First-principles data

| Compound | Case | Theory | Remark | Result |
|---|---|---|---|---|
| a free-standing (001) film of 7 cation layers cut from rutile (P42/mnm) TiO2 | bare | one-shot HSE06 on r2SCAN+rVV10 orbitals and geometries | not checked against measurements; the k-mesh can miss a band edge | energy from the valence band maximum to the vacuum level (average of both surfaces) 6.81 eV |
| gas-phase dissociation GaMe3(SMe2) → GaMe3 + Me2S | - | ωB97M-V//ωB97X-D3(BJ) | not checked against measurements | BDE(0 K) 0.54 eV |
| gaseous Au(NH3)⁺ | singlet, cation of: amminegold | ωB97X-D3(BJ) | - | charge on the Au atom from Hirshfeld population analysis (HPA) 0.57 e; net Hirshfeld charge on coordinated NH₃ 0.42 e |
| H-terminated Si(111) (one H per top Si atom) with 5.2 HF per nm² adsorbed | removal of one surface atom as SiF2(g), cell area 1.15 nm² | rev-vdW-DF2//r2SCAN+rVV10 | not checked against measurements; a rebuilt layer, which a real surface needn't reach; an upper bound | removal energy at the easiest site found, with any ligands taken from the surface 1.21 eV |